First-principles data

* the second transition state in the aqueous cleavage of the Ge-Ge bond of GeH3-GeH3 (a cluster model of germanium) by NH2O⁻, 3 further explicit waters, etchant at 1 mol/L, direct path with no adduct; at this point: Ge-O forms and H transfer: ωB97M-V/SMD//B3LYP-D4 central Ge atomic charge (IAO) 0.78 e, net atomic charge of the leaving Ge from IAO population analysis -0.06 e, WBI of the forming Ge–O bond 0.29
* SiO2(101) (α-cristobalite, 4.9 single silanols/nm²), reaction O-H* + Si(OMe)4 + MeNH2 → O-Si(OMe)3* + MeOH + MeNH2 (first ligand exchange), lateral cell size 1.63 nm²: r²SCAN+rVV10 (remark: this method missed its lab check on barriers) intrinsic activation energy (adsorbed state to transition state) 0.38 eV, energy of the transition state with respect to the infinitely separated reactants -1.52 eV, ΔE‡_rev (adsorbed products → TS) 0.76 eV, overall barrier E_b (biggest climb from any state to a downstream state, up to and including desorption) 1.54 eV
* Si vacancy with 2 N in place of 2 C beside it near the interface of nitrided SiO2 on the polar faces of 4H-SiC, nitrided SiO2/4H-SiC interface 1 (Si face, (0001)), 3.2 Å into the 4H-SiC: HSE06 (remark: one site in one model) net spin magnetic moment in charge state -1 1 μB, largest atomic Hirshfeld spin population, on C, charge state -1 0.57 μB
* Al(CH3)2F adsorbed on Al-terminated NiAl(100): RPBE//rev-vdW-DF2 (remark: the same calculation in rev-vdW-DF2 missed its lab check on binding energies; some starts fell apart, so it may be short-lived) harmonic Gibbs free energy of adsorption at 10 Pa and 200 °C 0.14 eV, harmonic Gibbs free energy of adsorption at 10 Pa and 300 °C 0.40 eV, harmonic Gibbs free energy of adsorption at 10 Pa and 400 °C 0.65 eV
* IrAl3 in P63/mmc, #194, Na3As structure, under uniaxial tensile stress along [2-1-10]: r2SCAN (remark: past the first instability in r2SCAN) true stress at 20% tensile strain 22.8 GPa, true stress at 22.5% tensile strain 22.8 GPa, true stress at 25% tensile strain 22.6 GPa, true stress at 27.5% tensile strain 22.2 GPa
* h-BN in P63/mmc, #194, defect pair of a carbon dopant on a nitrogen site and a vacant nitrogen site, at the measured lattice, charge +1, spin 1/2, about Cs symmetry, nucleus: B with 2 N at 1.43 to 1.44 Å and 1 C at 1.51 Å, 1.51 Å from the atom with the most spin: PBEsol on HSE06 geometries isotropic component of the boron-11 hyperfine interaction -15.1 MHz, ¹¹B anisotropic hyperfine constant b (A∥ = a + 2b) -1.50 MHz, nuclear quadrupole coupling constant of ¹¹B 3.90 MHz, atomic spin population (Voronoi partitioning) 0.024 electrons
* Si(111):H with one H per top Si, etch step Cl2(g) → Cl (on a further Si) + Cl (on a further Si), with the surface's Si-Si and Si-Si parted, and Si-H formed (the first reaction of Cl2 near the Si-Si back bond of (*Si)SiCl3; once the site has reacted with 2 HCl), A = 1.15 nm² per surface cell: transition-state theory on HSE06-D3(BJ)//r²SCAN+rVV10 (remark: r2SCAN+rVV10 missed its lab check on barriers; another bond may react more easily; its electronic state is in doubt) log10 of the gas-surface reaction rate per open site in s⁻¹ at 1 Torr and 25 °C, gas phase as the initial state -10.1, log10 of the gas-surface reaction rate per open site in s⁻¹ at 1 Torr and 250 °C, gas phase as the initial state -4.4, log10 of the gas-surface reaction rate per open site in s⁻¹ at 1 Torr and 600 °C, gas phase as the initial state -1.1, log10 of the rate constant (s⁻¹) from the adsorbed state at 25 °C -5.1, log10 of the rate constant (s⁻¹) from the adsorbed state at 250 °C 2.4, log10 of the rate constant (s⁻¹) from the adsorbed state at 600 °C 6.4
* bare α-Al2O3(0001), Cl atom (bonded to Al of the surface; one of 2 alike) of reacted WOCl4 (split into Cl2OW (on Al and O) and 2 × Cl (on Al)), coverage 0.73 per nm²: r²SCAN+rVV10 (remark: other products may be lower) distance from adsorbate Cl to the bonded surface Al atom 2.13 Å, height relative to the topmost heavy atom of the surface before adsorption 2.6 Å
* a-In-Zn-O (cation ratio In:Zn = 1:1), O atom (neighbours Zn at 1.92 Å (which has 4 O), Zn at 2.07 Å (4 O), In at 2.11 Å (5 O), In at 2.43 Å (5 O); 2.37 Å from the defect) at interstitial H (charge -1; as H on metal; nearest metals In at 1.8 Å, In at 1.9 Å, Zn at 2.9 Å, Zn at 3.0 Å and Zn at 3.2 Å): r2SCAN (remark: such values missed their lab check; a learned potential made the glass; usually not the lowest form at this charge) ¹⁷O quadrupolar coupling constant C_Q 5.02 MHz, η (EFG) 0.70
* MgZnO2 (Pmc21) with Ge replacing 6.25% of the Mg atoms, i.e. 1.3×10²¹ Ge atoms per cm³, ordered alloy phase, periodic dopants in the neutral charge state, undoped r2SCAN lattice vectors, spin-orbit effects omitted: TASK on r²SCAN geometries (remark: not checked against measurements) doping-induced energy shift of the bottom level of the split CB edge manifold -2.296 eV, spectral weight carried by the lowest level arising from the conduction-band-edge splitting 16 %, E(2nd-lowest split CBM level, doped) − E_CBM(undoped) 0.332 eV, unfolded spectral weight of the second-lowest component of the split conduction band minimum 80 %
* non-crystalline In2O3, O atom (bonded to 3 In; 3.04 Å from the defect) at an O vacancy holding two H (charge 0; as two H on metals; the missing O was bonded to 3 In; nearest metals In at 2.2 Å, In at 2.3 Å, In at 2.4 Å, In at 3.2 Å and In at 3.2 Å): LAK on r²SCAN geometries (remark: such values missed their lab check; a learned potential made the glass) ¹⁷O quadrupolar coupling constant C_Q -3.08 MHz
* pristine Rh(111), band of the rock of NH2 bonded to N and Rh (mixed with the twist of NH2 bonded to N and Rh; bend of NH bonded to N and two Rh; one mode per cell) at the reacting site after the step N2H4 → NHNH2* + H* (N2H4 dissociates at a bond to H), A_cell = 1.0 nm²: r²SCAN+rVV10 (remark: such values missed their lab check in r2SCAN+rVV10; the product may have lower forms) harm. freq. 625 cm^-1, harmonic frequency with H replaced by D 468 cm^-1
* InGaZnO4 in P2/m, #10, defect pair of a lithium dopant on a zinc site and a tungsten dopant on an indium site, Ga and Zn ordered in rows, charge 0, spin 1, on the In site with 6 O at a mean 2.19 Å, about C1 symmetry, nucleus: In with 6 O at 2.14 to 2.24 Å, 3.35 Å from the atom with the most spin: r²SCAN on HSE06 geometries (remark: sensitive to the k-mesh; the isotropic part lacks core polarization) Fermi contact hyperfine parameter a of ¹¹⁵In 307 MHz, anisotropic ¹¹⁵In hyperfine interaction constant b (A∥ = a + 2b) 2.38 MHz
* reaction Ir(EtCp)(cod)* → Ir(cyclo[C(CHCH3)CHCHCHCH])(cod)* + H* on Ir(211) precovered with 7.7 NH per nm², 1.82 nm² cell, cod: 1,5-cyclooctadiene: rev-vdW-DF2 d(C–H) at the transition state for the bond being cleaved 2.00 Å, rigid-slab imaginary frequency at the first-order saddle point, given as a positive number 429 cm^-1, total net Bader charge of the adsorbed species in the TS geometry -0.06 e, ΔE_ZPE‡ for the forward reaction -0.21 eV
* a-In-Zn-O (cation ratio In:Zn = 2:1), mean spectrum of 8 random O atoms, non-defective cell, melt-quench realization 1, spectrum broadened by 1 eV, photon energies calibrated using the experimental ZnO peak: LAK with a full core hole on r²SCAN geometries (remark: such values missed their lab check; a learned potential made the glass) rising-edge energy at 0.25 Mb in the O K-edge absorption spectrum 531.39 eV, O K-edge XAS centroid (528–548 eV) 538.27 eV, energy position E_max of the only O K-edge XAS maximum 534.3 eV
* bare Co(0001) surface, surface Co atom (bonded to H and 9 Co, and to B of the adsorbate; 0.1 Å above the adsorbate-free surface's top heavy atom; one of 2 alike) beside the adsorbed product of the step B2H6 → H* + B2H5* (B2H6 dissociates at its B-H bond), surface concentration Γ = 1.19 nm⁻²: RPBE ΔSCF on r²SCAN+rVV10 geometries (remark: its lab check passed, but had no case like this; the product may have lower forms; about the mean of a spin-split line) Co 2p3/2 CLS relative to the substrate component -0.10 eV
* amorphous In-Ga-Zn oxide (In:Ga:Zn = 4:1:1), O atom (neighbours Ga at 1.95 Å (which has 5 O), In at 2.14 Å (5 O), In at 2.16 Å (6 O), In at 2.20 Å (6 O)), defect-free, quenched sample 5: r2SCAN (remark: not checked against measurements; a learned potential made the glass) initial-state O 1s core-level binding energy shift relative to the O average in the defect-free film 0.00 eV
* cubic diamond (C), substitutional beryllium, charge 0, spin 1, about Cs symmetry, nucleus: C with 3 C at 1.50 to 1.51 Å and 1 Be at 1.74 Å, with the most spin, mean of 2 alike: HSE06 smallest-magnitude principal value of the ¹³C hyperfine tensor 15.7 MHz, intermediate-magnitude principal value of the ¹³C hyperfine tensor 17.0 MHz, ¹³C hyperfine tensor eigenvalue with the largest absolute value 83.0 MHz, core-polarization contribution to the ¹³C isotropic hyperfine coupling constant -25.5 MHz
* B replacing Si at the Σ3 (111)[1-10] symmetrical tilt grain boundary in C1 NiSi2, solute on the most highly compressed Si site, 0.88 nm² of boundary per solute atom: r2SCAN (remark: not checked against measurements) bulk-to-segregation-site energy difference for the solute, substitutional in bulk NiSi2 as reference (negative = exothermic segregation) 0.04 eV
* bare Cu(100) surface, surface Cu atom (bonded to 8 Cu, and to C of the adsorbate; 0.1 Å above the adsorbate-free surface's top heavy atom; one of 2 alike) beside the adsorbed product of the step AlMe3 → AlMe2* + Me*, surface concentration Γ = 0.99 nm⁻²: RPBE ΔSCF on r²SCAN+rVV10 geometries (remark: its lab check passed, but had no case like this; the product may have lower forms) Cu 2p3/2 core-level binding energy relative to E_F (calibrated against one experimental peak) 932.56 eV, Cu 2p3/2 CLS relative to the substrate component -0.25 eV
* ligand-exchange intermediate for RhCl(CO)2(g) + Ga(CH3)3(g) → Rh(CH3)(CO)2(g) + Ga(CH3)2Cl(g), S = 0, new bonds formed and old bonds not yet broken: PW6B95-D3(BJ)//ωB97X-D3(BJ) (remark: not checked against measurements) enthalpy relative to the separated reactants at 298 K -134.5 kJ/mol
* Se-site Sb in free-standing 1T-SnSe2 single layer: HSE06 (remark: depends on the cell's size; a lower bound, as the guest's own compounds aren't counted; not checked against measurements) zero-charge defect formation energy, tin-rich growth conditions, solid Sb as reference phase 1.02 eV, zero-charge defect formation energy, selenium-rich growth conditions, solid Sb as reference phase 1.62 eV
* Cu at the Mo(110)/bilayer graphene coincidence interface, solute coverage of one atom per 1.12 nm², surface unit cells matched 16:22, relative rotation 6.2°, -0.1% and -2.6% strain on graphene: rev-vdW-DF2 (remark: the same calculation in r2SCAN missed its lab check; an idealized interface, with no sites tried inside the graphene) Rice-Wang strengthening energy per solute atom (negative if embrittling) with the solute on the graphene fracture surface 3.07 eV
* a-In-Ga-O (cation ratio In:Ga = 3:1), O atom (bonded to 1 In and 2 Ga; 3.09 Å from the defect) at an O vacancy holding one H (charge -1; as H on metal; the missing O was bonded to 4 In; nearest metals In at 1.7 Å, In at 2.3 Å, In at 2.4 Å, In at 2.7 Å and In at 3.2 Å): r2SCAN (remark: such values missed their lab check; a learned potential made the glass; it may ionize in a larger cell; metals trap two of the electrons, and in HSE06 such forms are almost never as stable as charge +1) ¹⁷O quadrupolar coupling constant C_Q 5.05 MHz, η (EFG) 0.20